Simulation summary

| crystal | space group | system | functional | substitution energy [eV] |
|---|---|---|---|---|
| Sc2Cu3Ga | R-3m | Cd substituting for Ga, 1 in 4 | N12 | 1.35 |